{"formula": "Pd₂MnGa", "sg": "Fm-3m", "xc": "MACE-MPA-0 (machine-learned potential)", "B_0 [GPa]": 152}
{"formula": "RuPd₃Co₂Si₃", "sg": "Amm2", "xc": "r²SCAN", "B_0 [GPa]": 186}
{"formula": "ScAgSi₂", "sg": "P4/nmm", "xc": "HSE", "B_0 [GPa]": 98}
{"formula": "C₄Cl₃CoO₄Ge", "sg": "R3", "xc": "HSE06+D3(BJ)", "B_0 [GPa]": 8}
{"formula": "HgCd₆Te₇", "sg": "I-4m2", "xc": "Stillinger-Weber (force field)", "B_0 [GPa]": 43}
{"formula": "CsKNa2Cd4P4", "sg": "I4mm", "xc": "PET-OMAD-S (machine-learned potential)", "B_0 [GPa]": 21}
{"formula": "ScIrTiSi2", "sg": "C2/m", "xc": "PET-OMat-S (machine-learned potential)", "B_0 [GPa]": 146}
{"formula": "La2NiSn", "sg": "Pnma", "xc": "SevenNet-0 (machine-learned potential)", "remark": "doubtful: it relaxed to a cell whose proportions differ from the given one's by over 8%", "B_0 [GPa]": 45}
{"formula": "SnHgS₂", "sg": "P-3m1", "xc": "GGA-PBEsol", "B_0 [GPa]": 24}
{"formula": "ordered In₀.₅Ga₀.₂₅Al₀.₂₅Sb", "sg": "P3m1", "xc": "PET-OMAD-S (machine-learned potential)", "B_0 [GPa]": 44}
{"formula": "Zr₂Hf₂Ge₃", "sg": "C2/m", "xc": "PET-OMAD-S (machine-learned potential)", "B_0 [GPa]": 94}
{"formula": "Co₃GaGe₂", "sg": "P6/mmm", "xc": "MACE-MPA-0 (machine-learned potential)", "B_0 [GPa]": 157}
{"formula": "ordered Cd₀.₆Zn₀.₄Se₀.₆Te₀.₄", "sg": "Cm", "xc": "Stillinger-Weber (force field)", "B_0 [GPa]": 56}
{"formula": "ordered MgMnS₁.₅Se₀.₅", "sg": "R3m", "xc": "PET-OMat-S (machine-learned potential)", "remark": "not the ground state", "B_0 [GPa]": 55}
{"formula": "YZnPb", "sg": "P6₃/mmc", "xc": "PET-OMAD-S (machine-learned potential)", "B_0 [GPa]": 60}
{"formula": "Ti₂MoGe₆", "sg": "C222", "case": "using the V₂MoGe₆ cell parameters", "xc": "r²SCAN", "B_0 [GPa]": 180}
{"formula": "ordered Cd₀.₅Mg₀.₅Se₀.₂₅Te₀.₇₅", "sg": "P3m1", "xc": "SevenNet-l3i5 (machine-learned potential)", "B_0 [GPa]": 35}
{"formula": "SrLiAs", "sg": "P6₃/mmc", "xc": "MACE-MPA-0 (machine-learned potential)", "B_0 [GPa]": 41}
{"formula": "V₄AuAlB₂", "sg": "P-6m2", "xc": "r²SCAN", "B_0 [GPa]": 174}
{"formula": "Ag₂UO₄", "sg": "I4/mmm", "xc": "GGA-PBEsol", "B_0 [GPa]": 112}
{"formula": "Mg6MnAs2", "sg": "P3", "xc": "MACE-MPA-0 (machine-learned potential)", "B_0 [GPa]": 46}
{"formula": "Mg₂InSbO₆", "sg": "R3", "xc": "SevenNet-0+D3(BJ) (machine-learned potential)", "B_0 [GPa]": 154}
{"formula": "WV₂Ge₂Si₄", "sg": "C2/m", "xc": "PET-MAD-S 1.6 (machine-learned potential)", "B_0 [GPa]": 175}
{"formula": "FeIrNiAl", "sg": "Pmmm", "xc": "GGA-PBEsol", "B_0 [GPa]": 216}